trigonal RuIr2Ag (No. 156)
functional: MACE-MPA-0 (machine-learned potential)
C44: 59.90 GPa
Poisson's ratio (Hill): 0.321
longitudinal acoustic velocity (polycrystalline average): 4.709 km/s
speed of sound (shear waves, polycrystal): 2.416 km/s
Θ_D (elastic): 326.8 K

rhombohedral Zr2V3Cr (No. 166)
functional: HSE12s
density of states within about 0.2 eV of the Fermi energy: 0.632 states/eV per atom